Calculated properties

Q: What does PET-MAD-S 1.6 (machine-learned potential) give for YAlN$_{2}$ [R$\bar{3}$m, #166]?
A: The incompressibility is 185 GPa.